crystal; space group; system; theory; remark; result
Sn2HfF8; -; sheet; HSE; -; CBM depth below vacuum 1.4 eV
Zr5S2; C2/c; (001) slab, 12.7 Å slab; r²SCAN; -; E_vac − EF 3.5 eV
Cs2La2Bi2Se; I4/mmm; -; HSE; -; DOS within ~0.4 eV of EF 0.332 states/eV per atom
GaScAlN2P; Cm; -; PET-OMAD-S (machine-learned potential); -; compression modulus 120 GPa
HfPd3; Pm-3m; -; r²SCAN; doubtful; DOS within ~0.4 eV of EF 0.478 states/eV per atom
CsMgTlF4; I4mm; neutral F vacancy (V_F) (2-fold site), 35-atom host supercell, chemical potentials taken from the elemental phases; r²SCAN; -; formation energy E_f 5.8 eV
Ga3Al2BAs6; Cm; -; PET-OMAD-S (machine-learned potential); -; atomic volume 21 Å^3/atom
RbY2TlS4; P-6m2; -; MACE-MPA-0 (machine-learned potential); -; compression modulus 41 GPa
BaAu2GaGe; P4/nmm; (100) slab, 4.6 Å slab; HSE; doubtful: it includes the strain energy of another functional's geometry; surface energy per unit area 0.6 J m⁻²
Co2CuAl3; P4/mmm; (110) surface, 10.0 Å film; r²SCAN; -; calculated energy band gap 0.0 eV
Ba6Mg5Ag; Cmmm; (100) slab, 9.0 Å slab; r²SCAN+SOC; -; DOS within ~0.2 eV of EF 1.088 states/eV per atom
Mg2InN; R-3m; (11-20) slab, 6.4 Å slab; PET-OMat-S (machine-learned potential); -; surface energy per unit area 1.1 J m⁻²